We ran GGA-PBEsol on ordered Cd0.5Hg0.25Zn0.25Te (space group R3m, rhombohedral) (remark: doubtful: the gap is so narrow that the bands may be inverted) and found that its mean electron mass is 0.03 electron masses.
We ran r²SCAN on ordered In1.5Ga0.5Ge2O7 (space group R-3m, rhombohedral) and found that its mean electron mass is 0.22 electron masses.
When ZnHfSiO5 (space group C2/c) is calculated with optB86b-vdW+U, the mean electron mass is 0.49 electron masses.
We ran r²SCAN on LiLuC (space group F-43m, cubic) and found that its mean electron mass is 0.86 electron masses.
When CsIrS2 (space group R-3m, rhombohedral) is calculated with SOGGA, the mean electron mass is 0.35 electron masses.
When ordered Cs0.5Rb0.5O (space group Imm2, orthorhombic) is calculated with r²SCAN, the mean electron mass is 0.61 electron masses.
When InB4NAs4 (space group R3m, rhombohedral) is calculated with vdW-DF, the mean electron mass is 0.23 electron masses.
When CaTa2O6 (calcium metatantalate) (space group C2/m, monoclinic) is calculated with GGA-PBEsol, the mean electron mass is 1.19 electron masses.
We ran r2SCAN+D3(BJ)-ATM on ordered In0.8Ga0.2P (space group I-4, tetragonal) and found that its mean electron mass is 0.09 electron masses.
We ran mTASK on BAl3P3As (space group Pm, monoclinic) (remark: doubtful) and found that its mean electron mass is 0.31 electron masses.
When SnSiO4 (space group Pnc2) is calculated with rMS-RPBEl, the mean electron mass is 0.26 electron masses.
When SrY2O4 (strontium yttrate) (space group Fd-3m, cubic) is calculated with mTASK, the mean electron mass is 0.77 electron masses.